First-principles data

Cl_i in a-InGaZnO4, mean across sites by HISS (remark: a learned potential made the glass; not checked against measurements; a lower hop is often missed; one hop doesn't show how mobile it is) => lowest single-hop barrier (charge -1, Cl moves to another place) 1.27 eV